HSE06 hybrid DFT predicts that the point defect F_i in alpha-quartz GeO2 [P3121, no. 152] (remark: the guest may have taken a host atom's site; this charge state isn't settled) has a distance between F and its nearest neighbor Ge in the +3 charge state of 1.87 angstrom and a distance between F and its nearest neighbor Ge in the +2 charge state of 1.85 angstrom.
HSE06 hybrid DFT predicts that the point defect F_i in Ge4Se3S [P-1, no. 2] (atomically ordered alloy) has a distance between F and its nearest neighbor Ge in the +1 charge state of 1.75 angstrom and a distance between F and its nearest neighbor Ge in the -1 charge state of 2.19 angstrom.